First-principles data

* MnGa4O7 (Cmcm): r²SCAN magnetic moment per atom 0.4 μ_B/atom